| Crystal | Symmetry | Case | Functional | Result |
|---|---|---|---|---|
| solid Ga(C6H15Sb)(tBu)3 (C6H15Sb has SMILES C[CH2][Sb]([CH2]C)[CH2]C) | - | P21/c molecular crystal with 4 formula units in the primitive unit cell | rev-vdW-DF2 | density 1.400 g/cm³; lattice constant along the unique axis 9.491 Å |
| yttrium–cerium co-doped tetragonal ZrO2 (P42/nmc), on 6.25% and 3.12% of cation sites respectively, with 1.56% of O sites vacant as compensation | - | 0 GPa, Zr29Y2CeO63 quasirandom supercell, single configuration | r²SCAN+rVV10 | density 6.078 g/cm³; effective polar phonon frequency 231 cm-1 |
| monoclinic (P21/c) Hf0.5Zr0.5O2 with uncompensated vacancies on 1.56% of the O sites | - | clamped to the polar phase's (001) plane at +2% biaxial strain, in its own lowest orientation, one quasi-random Hf16Zr16O63 cell | r²SCAN+rVV10 | density 7.931 g/cm³; effective polar phonon frequency 352 cm-1 |
| cubic RuAl | #221 | Al randomly substituted for Ru, defect-to-lattice-site ratio 11.8:100, corresponding to 24% of the ruthenium positions | DFT-PBEsol | density 6.73 g/cm³; volume change from the perfect crystal with as many sites (uncertain by 0.5 points or more) 3.4 % |